A neutral platinum vacancy defect (v_Pt) (next to 6 Te) in PtSeTe [P-3m1, #164] (36-atom host supercell) was studied in r2SCAN+D3(BJ), where its average outward breathing displacement of the defect's nearest neighbours equals -0.026 Å and its maximum host-atom displacement Δr_max equals 0.090 Å.
Mn8Si [I4/mmm, #139] was studied in MS0, where its density of states N(E) averaged over approximately EF ± 0.4 eV equals 0.944 states/eV per atom.
Ag6GeSO8 [I4_1/amd, #141] was studied in LDA, where its calculated maximum bandgap in the neighbourhood of the Fermi energy equals 0.516 eV and its calculated energy separation between the highest filled and lowest empty states equals 0.064 eV.
Scandium replacing molybdenum (Sc_Mo) in fergusonite-type calcium molybdate (1-in-4 replacement) was studied in r2SCAN, where its substitutional energy equals 4.25 eV.
V substituting for Ta in TaWS4 [Pmmn] (1 in 4) was studied in r2SCAN+D3(BJ), where its a-axis lattice constant equals 3.229 Å, its unit-cell edge length b equals 12.20 Å, its c-axis lattice parameter equals 5.608 Å, its average bond length at the dopant site (6 nearest neighbors) equals 2.374 Å and its relative variation of the volume per atom equals -1.460 %.
Within PBEsol, MnFe4Co2 [R3m, #160] (remark: doubtful) is found to have a density of states N(E) averaged over approximately EF ± 0.4 eV of 1.452 states/eV per atom, a spin polarization near the Fermi level of -10.02 % and a maximum local spin moment of 1.535 μB.
A neutral selenium vacancy defect (v_Se) in LiCd2AlSe4 [I-4, #82] (40-atom host supercell, chemical potentials taken from the elemental phases) was studied in r2SCAN, where its formation energy equals 3.41 eV.
Within r2SCAN, the (11-20) surface of CoNiCu2 [P3m1] (7.4 Å film) is found to have a density of states N(E) averaged over approximately EF ± 0.2 eV of 0.603 states/eV per atom, a spin polarization near the Fermi level of -39.50 % and a maximum local spin moment of 2.124 μB.
Ru3Co2Ni [P3m1] was studied in r2SCAN, where its elastic tensor component C13 equals 146.8 GPa, its elastic tensor component C33 equals 456.4 GPa, its elastic tensor component C44 equals 107.6 GPa, its maximum local spin moment equals 2.016 μB, its Poisson's ratio νH in the Hill approximation equals 0.278 and its longitudinal wave speed cL in a polycrystal equals 6.413 km/s.
Within r2SCAN, the (100) surface of Cu5GaAl2 [I4/mmm, #139] (8.4 Å thick film) is found to have a surface energy per unit area of 1.20 J/m2.
Within AM05, selenium replacing oxygen (Se_O) in pyrite-type lead(IV) oxide (1-in-16 replacement) is found to have a calculated energy separation between the highest filled and lowest empty states of 0.000 eV.
Within HSEsol, Ti substituting for Ac in RbNa2AcI6 [R3] (1 in 4) is found to have a calculated energy separation between the highest filled and lowest empty states of 2.468 eV, a total spin moment ms of the cell of 1 μB and a maximum local spin moment of 0.930 μB.
Within BEEF-vdW, a neutral gallium vacancy defect (v_Ga) in LaRh3Ga2 [P6/mmm, #191] (36-atom host supercell) is found to have a density of states N(E) averaged over approximately EF ± 0.4 eV of 0.526 states/eV per atom.
Within r2SCAN+SOC, tantalum replacing zirconium (Ta_Zr) in Zr4Ru7Si6 [Im-3m, #229] (1-in-8 replacement) is found to have a substitutional energy of 1.25 eV.
A neutral phosphorus vacancy defect (v_P) in Nb4ZnC2P [P-6m2, #187] (32-atom host supercell) was studied in r2SCAN+SOC, where its density of states N(E) averaged over approximately EF ± 0.4 eV equals 0.373 states/eV per atom.
Within BEEF-vdW, a neutral copper vacancy defect (v_Cu) in Co2Ni3Cu [P-3m1, #164] (36-atom host supercell) is found to have a density of states N(E) averaged over approximately EF ± 0.4 eV of 1.238 states/eV per atom, a spin polarization near the Fermi level of -68.10 %, a total spin moment ms of the cell of 30.7 μB and a maximum local spin moment of 1.764 μB.
Within r2SCAN, the (110) surface of Hf2Zr2NbN5 [I4mm, #107] (4.5 Å thick film) is found to have a density of states N(E) averaged over approximately EF ± 0.2 eV of 0.449 states/eV per atom.
The (110) surface of Fe8Ni [I4/mmm, #139] (11.9 Å thick film) was studied in r2SCAN, where its electron work function equals 4.90 eV.
Within r2SCAN, the (10-10) surface of Sc2HfZn6 [P6/mmm, #191] (12.9 Å thick film) is found to have a density of states N(E) averaged over approximately EF ± 0.2 eV of 0.822 states/eV per atom.
The (100) surface of RbNa2NiO2 [I4/mmm, #139] (4.6 Å thick film) was studied in HISS, where its calculated E_gap equals 1.81 eV.
Within PBEsol, a neutral iodine vacancy defect (v_I) (5-fold site) in monoclinic cesium tetraiodocadmate [P2_1/m, #11] (28-atom host supercell) (remark: doubtful: the moment doesn't fit the electron count, so bands are partly filled on this k-mesh) is found to have a total spin moment ms of the cell of 0.752 μB and a maximum local spin moment of 0.196 μB.
WPt3Cu2 [P4/mmm, #123] was studied in PBEsol, where its softest optical mode frequency at q = 0 (negative if unstable) equals 64.63 cm^-1.
A neutral Hf-on-Zn antisite in HfWZn4 [F-43m] (24-atom cell) was studied in LDA, where its density of states N(E) averaged over approximately EF ± 0.4 eV equals 0.591 states/eV per atom.
A neutral rhodium vacancy defect (v_Rh) (4-fold site) in Mg4Rh7As6 [Im-3m, #229] (34-atom host supercell, chemical potentials taken from the elemental phases) was studied in LAK (remark: doubtful: it includes the strain energy of another functional's geometry), where its formation energy equals 1.28 eV.